Computed values

Q: What does DFT (r2SCAN) give for Sc2Al2SiO8 (C2/m, #12) (remark: doubtful)?
A: The average electron effective mass is 2.07 m₀.